First-principles data

[HISS] O vacancy with added H and F near the interface of orthorhombic Hf0.5Zr0.5O2(100) on amorphous SiO2, located 0.3 Å inside the orthorhombic Hf₀.₅Zr₀.₅O₂ layer from interface 1 (remark: one site in one model; the same calculation in HSE06 missed its lab check): (+2/0) charge transition level above the VBM of orthorhombic Hf₀.₅Zr₀.₅O₂ = 4.22 eV, (0/-2) charge transition level above the VBM of orthorhombic Hf₀.₅Zr₀.₅O₂ = 5.86 eV
[HISS] an O vacancy near the interface of orthorhombic Hf0.5Zr0.5O2(100) on amorphous Al2O3, 3.4 Å into the amorphous Al2O3 from interface 1, at a site bonded to 3 Al (remark: one site in one model; the defect moves or rebonds away from this site; a lower structure may be missing; the same calculation in HSE06 missed its lab check): (+2/0) charge transition level above the VBM of orthorhombic Hf₀.₅Zr₀.₅O₂ = 5.44 eV